otherwise clean AlAs(001)-c(4×4)β, reaction H* → H(g) (desorption of a radical) at a surface As atom, a neighbouring As bears nothing, the dimer is the middle one of its block, 1.28 nm² cell | r2SCAN+rVV10 (remark: includes a rearrangement of the surface; the surface rearranged as it relaxed) | d_As-H of the breaking bond, before rupture: 1.53 Å